DFT results

WP (P-6m2), no spin / DFT (r2SCAN) / enthalpy of formation: -0.43 eV per atom